Simulation summary

formula, system, method, remark, thermochemical threshold energy at 0 K [eV]
gas-phase dissociative electron attachment e⁻ + BMe2(tBu) → BMe2⁻ + tBu, -, CCSD(T)//ωB97X-D3(BJ), not checked against measurements, 3.87
the gas-phase ion-pair formation e⁻ + MoCp(NH2)2 → MoCp(NH2)⁺ + NH2⁻ + e⁻, -, CCSD(T)//ωB97X-D3(BJ), not checked against measurements; a ground state's spin is unsure, 8.47
gas-phase ion-pair formation e⁻ + P(SiMe3)Cl2 → PCl2⁻ + SiMe3⁺ + e⁻, -, r2SCAN-D4//ωB97X-D3(BJ), not checked against measurements, 7.54
gas-phase dissociative electron attachment e⁻ + RhCp(vtms) → Rh(vtms) + Cp⁻, vtms: vinyltrimethylsilane, B2GP-PLYP-D3(BJ)//ωB97X-D3(BJ), not checked against measurements, 2.07